Computed values

Within r2SCAN ΔSCF on r2SCAN+rVV10 geometries, a Sn atom (in C3H9O3Sn; bonded to 3 O, and to 2 O of the surface) of the adsorbed product of the step O-H* + Sn(OMe)4 → O-Sn(OMe)3* + MeOH on (0001)-oriented wurtzite-phase ZnO, surface-hydroxylated to 5.6 bridging OH groups/nm² (θ = 0.92 nm⁻²) (remark: not checked against measurements; the slab has an unscreened polarization field; the product may have lower forms) is found to have a core-level Sn 3d5/2 binding-energy shift (relative to Sn bonded to 4 O in gaseous Sn(OMe)4) of -3.18 eV, an initial-state part of the Sn 3d5/2 shift (relative to Sn bonded to 4 O in gaseous Sn(OMe)4) of -1.88 eV and a final-state (screening) part of the Sn 3d5/2 shift (relative to Sn bonded to 4 O in gaseous Sn(OMe)4) of -1.30 eV. Within r2SCAN ΔSCF on r2SCAN+rVV10 geometries, a Sn atom (in C6H18N3Sn; bonded to 3 N, and to Ge of the surface) of reacted Sn(NMe2)4 (split into C6H18N3Sn (on Ge and Si) and C2H6N (on Si)) on buckled-dimer Si<sub>0.5</sub>Ge<sub>0.5</sub>(100)p(2×2) surface without adsorbates (θ = 0.82 nm⁻²) (remark: not checked against measurements; one random arrangement of the alloy; other products may be lower) is found to have a Sn 3d5/2 BE shift referenced to Sn bonded to 4 N in the free tetrakis(dimethylamino)tin molecule of -0.14 eV, an initial-state part of the Sn 3d5/2 shift (relative to Sn bonded to 4 N in gaseous Sn(NMe2)4) of 1.78 eV and a final-state (screening) part of the Sn 3d5/2 shift (relative to Sn bonded to 4 N in gaseous Sn(NMe2)4) of -1.92 eV.